Computed values

orthorhombic Ag2CdGeS4 (space group Pmn21, orthorhombic) by OFR2 -> onset of the high-absorption region (α ≥ 10/μm) 2.459 eV, reflectance (589 nm) 24.08 %, n at 589 nm 2.894, imaginary refractive index (589 nm) 0.288, n at 193 nm 2.223, imaginary refractive index (193 nm) 1.576
wurtz-stannite CdGeLi2O4, Hg-for-Cd substitution, sublattice concentration 1/4 by r2SCAN -> onset of the high-absorption region (α ≥ 10/μm) 3.608 eV, reflectance (589 nm) 10.22 %, n at 589 nm 1.940, imaginary refractive index (589 nm) 0.000, n at 193 nm 1.745, imaginary refractive index (193 nm) 0.425
monoclinic CaMg2Al2N4 (calcium magnesium aluminum nitride) (space group Cm, monoclinic) by r2SCAN -> onset of the high-absorption region (α ≥ 10/μm) 4.025 eV, reflectance (589 nm) 15.07 %, n at 589 nm 2.269, imaginary refractive index (589 nm) 0.000, n at 193 nm 2.145, imaginary refractive index (193 nm) 1.178
orthorhombic CsKS (cesium potassium sulfide) (space group Pnma, orthorhombic) by HSE06 -> onset of the high-absorption region (α ≥ 10/μm) 4.303 eV, reflectance (589 nm) 10.54 %, n at 589 nm 1.961, imaginary refractive index (589 nm) 0.000, n at 193 nm 1.607, imaginary refractive index (193 nm) 1.076
tetragonal C6SiSn (space group I-4, tetragonal) by r2SCAN -> onset of the high-absorption region (α ≥ 10/μm) 3.913 eV, reflectance (589 nm) 25.00 %, n at 589 nm 3.000, imaginary refractive index (589 nm) 0.021, n at 193 nm 3.351, imaginary refractive index (193 nm) 2.120
LiRhSe2 (space group P-3m1) by MGGAC -> onset of the high-absorption region (α ≥ 10/μm) 1.587 eV, reflectance (589 nm) 37.52 %, imaginary refractive index (589 nm) 1.399, n at 193 nm 2.009
orthorhombic CaPbMoO5 (calcium lead molybdenum oxide) (space group Imm2, orthorhombic) by ωB97X -> onset of the high-absorption region (α ≥ 10/μm) 8.347 eV, reflectance (589 nm) 7.528 %, n at 589 nm 1.756, imaginary refractive index (589 nm) 0.000, n at 193 nm 1.952, imaginary refractive index (193 nm) 0.000
trigonal InSnO3 (indium tin oxide) (space group P-31m, trigonal) by HSE06 -> onset of the high-absorption region (α ≥ 10/μm) 3.956 eV, reflectance (589 nm) 10.44 %, n at 589 nm 1.954, imaginary refractive index (589 nm) 0.000, n at 193 nm 1.739, imaginary refractive index (193 nm) 0.828
stannite copper cadmium germanium sulfide by HSEsol -> onset of the high-absorption region (α ≥ 10/μm) 2.549 eV, reflectance (589 nm) 24.31 %, n at 589 nm 2.921, imaginary refractive index (589 nm) 0.247, n at 193 nm 2.714, imaginary refractive index (193 nm) 1.493
monoclinic AgGaP2S6 (space group C2, monoclinic) by mTASK -> onset of the high-absorption region (α ≥ 10/μm) 3.843 eV, reflectance (589 nm) 18.77 %, n at 589 nm 2.529, imaginary refractive index (589 nm) 0.001, n at 193 nm 2.522, imaginary refractive index (193 nm) 1.183
orthorhombic ScIn3Cr2O12 (scandium indium chromium oxide) (space group Amm2, orthorhombic) by HSE06 -> onset of the high-absorption region (α ≥ 10/μm) 3.718 eV, reflectance (589 nm) 16.09 %, n at 589 nm 2.340, imaginary refractive index (589 nm) 0.000, n at 193 nm 2.018, imaginary refractive index (193 nm) 1.169
orthorhombic Ca2Pb4S3Se3 (space group Pmmm, orthorhombic) by r2SCAN-L -> onset of the high-absorption region (α ≥ 10/μm) 2.222 eV, reflectance (589 nm) 36.55 %, n at 589 nm 4.032, imaginary refractive index (589 nm) 0.316, n at 193 nm 1.092, imaginary refractive index (193 nm) 1.993
Ag3AsS4 (space group Pmn21) by mTASK -> onset of the high-absorption region (α ≥ 10/μm) 2.345 eV, reflectance (589 nm) 22.44 %, n at 589 nm 2.768, imaginary refractive index (589 nm) 0.277, n at 193 nm 1.968, imaginary refractive index (193 nm) 0.920
orthorhombic CZGeSe (Cu2ZnGeSe4) (space group Fmm2, orthorhombic) by HSE12 -> onset of the high-absorption region (α ≥ 10/μm) 1.832 eV, reflectance (589 nm) 29.99 %, n at 589 nm 3.311, imaginary refractive index (589 nm) 0.578, n at 193 nm 2.463, imaginary refractive index (193 nm) 1.619
BaCuNiF6 (space group C2) by HSE06 -> onset of the high-absorption region (α ≥ 10/μm) 4.256 eV, reflectance (589 nm) 4.985 %, n at 589 nm 1.575, imaginary refractive index (589 nm) 0.000, n at 193 nm 1.562, imaginary refractive index (193 nm) 0.004
monoclinic As4BaGe2Sr3 (space group P21, monoclinic) by PBEsol -> onset of the high-absorption region (α ≥ 10/μm) 1.281 eV, reflectance (589 nm) 42.38 %, n at 589 nm 3.774, imaginary refractive index (589 nm) 1.846, n at 193 nm 1.283, imaginary refractive index (193 nm) 1.989
zinc-blende scandium(III) nitride by HLE17 -> onset of the high-absorption region (α ≥ 10/μm) 3.150 eV, reflectance (589 nm) 21.43 %, n at 589 nm 2.724, imaginary refractive index (589 nm) 0.000, n at 193 nm 1.531, imaginary refractive index (193 nm) 1.795 [measured: ScN (Fm-3m): refractive index 2.46]
triclinic YCuW2O8 (yttrium copper tungsten oxide) (space group P-1, triclinic) by BEEF-vdW -> onset of the high-absorption region (α ≥ 10/μm) 1.979 eV, reflectance (589 nm) 24.29 %, n at 589 nm 2.772, imaginary refractive index (589 nm) 0.645, n at 193 nm 1.822, imaginary refractive index (193 nm) 0.917
orthorhombic LiCaSb (lithium calcium antimonide) (space group Pnma, orthorhombic) by v2-sregTM -> onset of the high-absorption region (α ≥ 10/μm) 2.017 eV, reflectance (589 nm) 38.61 %, n at 589 nm 4.199, imaginary refractive index (589 nm) 0.573, n at 193 nm 1.071, imaginary refractive index (193 nm) 1.931
delafossite AgAlO2 (space group R-3m) by MS2 -> onset of the high-absorption region (α ≥ 10/μm) 2.875 eV, reflectance (589 nm) 20.91 %, n at 589 nm 2.686, imaginary refractive index (589 nm) 0.000, n at 193 nm 0.864, imaginary refractive index (193 nm) 0.958
Ca2MoO5 (space group I4mm) by r2SCAN+rVV10 -> onset of the high-absorption region (α ≥ 10/μm) 3.843 eV, reflectance (589 nm) 12.26 %, n at 589 nm 2.077, imaginary refractive index (589 nm) 0.000, n at 193 nm 2.004, imaginary refractive index (193 nm) 0.664
trigonal AlHRaSi (space group P3m1, trigonal) by r2SCAN -> onset of the high-absorption region (α ≥ 10/μm) 1.566 eV, reflectance (589 nm) 42.03 %, n at 589 nm 4.323, imaginary refractive index (589 nm) 1.222, n at 193 nm 0.950, imaginary refractive index (193 nm) 1.678
ScInCrO6 (space group Fmm2) by PBEsol -> onset of the high-absorption region (α ≥ 10/μm) 2.599 eV, reflectance (589 nm) 23.66 %, n at 589 nm 2.894, imaginary refractive index (589 nm) 0.000, n at 193 nm 2.092, imaginary refractive index (193 nm) 1.199
monoclinic CsCu2Se6Ti2Tl (space group Pm, monoclinic) by Hartree-Fock -> onset of the high-absorption region (α ≥ 10/μm) 7.175 eV, reflectance (589 nm) 13.59 %, n at 589 nm 2.168, imaginary refractive index (589 nm) 0.000, n at 193 nm 2.657, imaginary refractive index (193 nm) 0.000
ST12 elemental silicon by SCAN0 -> onset of the high-absorption region (α ≥ 10/μm) 3.241 eV, reflectance (589 nm) 38.26 %, n at 589 nm 4.243, imaginary refractive index (589 nm) 0.000, n at 193 nm 1.425, imaginary refractive index (193 nm) 3.600 [measured: Si (Fd-3m): refractive index 3.4 (infrared)]
monoclinic BeGe4Mg3P8 (space group C2, monoclinic) by evGW@r2SCAN -> onset of the high-absorption region (α ≥ 10/μm) 2.996 eV, reflectance (589 nm) 26.99 %, n at 589 nm 3.162, imaginary refractive index (589 nm) 0.001, n at 193 nm 2.200, imaginary refractive index (193 nm) 2.649
rhombohedral tricalcium divanadate (Ca3V2O8) (space group R-3m, rhombohedral) by HLE17 -> onset of the high-absorption region (α ≥ 10/μm) 3.796 eV, reflectance (589 nm) 13.73 %, n at 589 nm 2.177, imaginary refractive index (589 nm) 0.000, n at 193 nm 2.281, imaginary refractive index (193 nm) 0.996 [measured: Ca3V2O8 (R3c): refractive index 1.89 (single crystal, about 2% Nd)]
Cs2Na4CuAgO4 (space group Cmmm) by r2SCAN -> onset of the high-absorption region (α ≥ 10/μm) 3.506 eV, reflectance (589 nm) 12.82 %, n at 589 nm 2.116, imaginary refractive index (589 nm) 0.000, n at 193 nm 1.392, imaginary refractive index (193 nm) 1.274
orthorhombic tritin tetraoxide (Sn3O4) (space group Pbam, orthorhombic) by mBJ -> onset of the high-absorption region (α ≥ 10/μm) 2.759 eV, reflectance (589 nm) 17.16 %, n at 589 nm 2.414, imaginary refractive index (589 nm) 0.027, n at 193 nm 1.701, imaginary refractive index (193 nm) 1.035
monoclinic AsAu3CsRb2Sb (space group Cm, monoclinic) by PBEsol -> onset of the high-absorption region (α ≥ 10/μm) 1.748 eV, reflectance (589 nm) 42.91 %, n at 589 nm 3.967, imaginary refractive index (589 nm) 1.767, n at 193 nm 1.257, imaginary refractive index (193 nm) 1.293
cubic tribarium silicate (Ba3SiO5) (space group P-43m, cubic) by PBEsol -> onset of the high-absorption region (α ≥ 10/μm) 4.874 eV, reflectance (589 nm) 11.16 %, n at 589 nm 2.003, imaginary refractive index (589 nm) 0.000, n at 193 nm 2.474, imaginary refractive index (193 nm) 0.909
orthorhombic AgAsCu2S4 (space group Pmn21, orthorhombic) by HSE06 -> onset of the high-absorption region (α ≥ 10/μm) 2.384 eV, reflectance (589 nm) 24.23 %, n at 589 nm 2.924, imaginary refractive index (589 nm) 0.197, n at 193 nm 2.256, imaginary refractive index (193 nm) 1.125